Relaxed structures from a DFT study of cleavage through a sheet of interstitial H in the (111) plane of Rh (Fm-3m); 8.0 H per nm² or 1 per 2 primitive cells of the plane, neutral cell, cut between atomic planes 2.19 Å apart

They can include metastable forms, forms that only their symmetry keeps from distorting, and reference structures, such as a clean host or a free molecule. Many lattices were held, and may come from another functional. Learned potentials proposed many of the starting structures, and made any amorphous part.

A slab (14 Rh atoms), relaxed in r2SCAN with the first 2 atoms held:
14
Lattice="2.6871 0 0 0 4.6543 0 0 0 25.7" pbc="T T F"
Rh 1.344 0.777 12.832
Rh 0 3.104 12.832
Rh 1.344 0.778 6.299
Rh 0 3.105 6.299
Rh 0 1.552 8.445
Rh 1.344 3.88 8.445
Rh 0 0.001 10.619
Rh 1.344 2.328 10.619
Rh 0 1.552 15.045
Rh 1.344 3.879 15.045
Rh 0 0.001 17.219
Rh 1.344 2.328 17.219
Rh 1.344 0.776 19.365
Rh 0 3.103 19.365

A slab (1 H and 14 Rh atoms), relaxed in r2SCAN with the first 2 atoms held:
15
Lattice="2.6871 0 0 0 4.6543 0 0 0 25.7" pbc="T T F"
Rh 1.345 0.776 12.832
Rh 0.001 3.103 12.832
Rh 1.345 0.773 6.301
Rh 0.001 3.102 6.301
Rh 0.001 1.55 8.444
Rh 1.345 3.878 8.446
Rh 1.345 2.326 10.622
Rh 0.001 4.653 10.622
Rh 0.001 1.553 15.044
Rh 1.345 3.876 15.04
Rh 0.001 0.014 17.195
Rh 1.345 2.311 17.205
H 1.345 3.878 18.583
Rh 1.345 0.82 19.448
Rh 0.001 3.064 19.488

A slab (1 H and 14 Rh atoms), relaxed in r2SCAN with the first 2 atoms held:
15
Lattice="2.6871 0 0 0 4.6543 0 0 0 25.7" pbc="T T F"
Rh 1.344 0.776 12.832
Rh 0 3.103 12.832
Rh 1.339 0.774 6.3
Rh 2.684 3.097 6.297
Rh 2.686 1.549 8.441
Rh 1.343 3.877 8.438
Rh 1.343 2.327 10.619
Rh 0.001 4.653 10.622
Rh 0 1.546 15.036
Rh 1.344 3.877 15.041
Rh 0.003 0.004 17.219
Rh 1.346 2.329 17.213
Rh 1.348 0.798 19.386
Rh 0.003 3.082 19.408
H 1.349 3.861 20.365

A periodic cell of the crystal with a sheet of the guest (1 H and 14 Rh atoms), relaxed in r2SCAN with its height free:
15
Lattice="2.6871 0 0 0 4.6543 0 -1.3436 0.7757 15.5602" pbc="T T T"
H 1.298 2.323 0.436
Rh 1.298 0.719 1.153
Rh -0.046 3.16 1.215
Rh -0.046 1.549 3.383
Rh 1.298 3.881 3.408
Rh 1.298 2.32 5.58
Rh -0.046 4.651 5.583
Rh 1.298 0.771 7.777
Rh -0.046 3.099 7.777
Rh -0.046 1.546 9.969
Rh 1.298 3.876 9.978
Rh 1.298 2.311 12.153
Rh -0.046 4.657 12.182
Rh -0.046 3.087 14.284
Rh 1.298 0.765 14.42

A periodic cell of the crystal with a sheet of the guest (1 H and 14 Rh atoms), relaxed in r2SCAN with its height free:
15
Lattice="2.6871 0 0 0 4.6543 0 -1.3436 0.7757 15.474" pbc="T T T"
H 1.369 3.881 0.012
Rh 1.369 0.797 1.172
Rh 0.025 3.082 1.177
Rh 0.025 1.548 3.367
Rh 1.369 3.88 3.377
Rh 1.369 2.328 5.561
Rh 0.025 4.656 5.563
Rh 1.369 0.777 7.756
Rh 0.025 3.105 7.757
Rh 0.025 1.556 9.952
Rh 1.369 3.882 9.95
Rh 1.369 2.335 12.146
Rh 0.025 4.657 12.136
Rh 1.369 0.802 14.337
Rh 0.025 3.085 14.342
